DFT results

Compound & Symmetry & Case & Method & Remark & Result \\
\hline
MoPt$_{2}$Si$_{3}$ & Pmc2$_{1}$, #26 & germanium substitutional on silicon (GeSi) (next to 1 Mo, 5 Pt and 2 Si), 1 in 12 & GGA-PBEsol & - & density of states within about 0.4 eV of the Fermi level 0.220 states/eV per atom \\
ordered Ge$_{1.5}$Si$_{1.5}$N$_{4}$ & Pm, #6 & - & HSE03 & - & computed widest gap near the Fermi level 4.688 eV; computed gap between filled and empty levels 4.688 eV \\
Ga15Ge2As10Sb3 & P1 & far pair & LDA & doubtful & interaction energy of the pair (negative for attraction) 0.051 eV \\
ZrTi4N5 & C2/m & neutral Ti vacancy (site 2 of 2), 30-atom cell, from the pure elements & PET-OMat-S (machine-learned potential) & - & defect formation energy 3.13 eV \\
ordered GaTe$_{0.5}$Se$_{0.5}$ & - & freestanding sheet & r²SCAN & doubtful: it includes the strain energy of another functional's geometry & energy of mixing from GaSe and GaTe as such sheets 9.936 meV/atom \\
TaWCo$_{6}$ & P4/mmm, #123 & - & GGA-PBEsol & - & volume 11.3 Å³/atom \\
Pt2Bi3Sb & R-3 & Pb substituting for Sb, 1 in 4 & GGA-PBE & doubtful: it includes the strain energy of another functional's geometry & substitution energy 0.53 eV \\
TiSSe & P3m1 & - & LDA & - & volume 19.0 Å³/atom \\